First-principles data

| Compound | Space group | Functional | Remark | Mixing enthalpy with respect to Fm-3m Nb2MoPt and Fm-3m Nb2WPt [meV per atom] |
|---|---|---|---|---|
| Nb6MoW2Pt3 | Immm | PET-OMat-S (machine-learned potential) | doubtful: the cell and its end members may not have kept one structure | -0.878 |
| Nb6Mo2WPt3 | Immm | SG4 | doubtful: the cell and its end members may not have kept one structure | -1.493 |